First-principles data

Al1 Cu2 O2 Se2 Y1 (P4mm, #99); WC (remark: doubtful: it includes the strain energy of another functional's geometry); heat of formation: -1.58 eV/atom
Ba1 Ge4 O6 Sr1 (Amm2, #38); HSE06; heat of formation: -1.90 eV/atom
ordered NbW0.25Mo0.75 (I4/mmm, #139), ordering with I4/mmm symmetry, 50% of pairs unlike; r2SCAN; heat of formation: -0.11 eV/atom
Ag9 Al5 In1 (R3, #146); PET-OMAD-S (machine-learned potential); heat of formation: 0.01 eV/atom
ordered In0.5Ga0.5Te (P3m1, #156); LDA; heat of formation: -0.28 eV/atom
Ag1 Ga2 Mg6 (P-62m, #189); LDA (remark: doubtful: it includes the strain energy of another functional's geometry); heat of formation: -0.16 eV/atom
Sn2Cd3SeTe4 (Cm); AM05 (remark: doubtful: it includes the strain energy of another functional's geometry); heat of formation: -0.21 eV/atom
MgPb3Se4 (P-43m); LDA; heat of formation: -0.50 eV/atom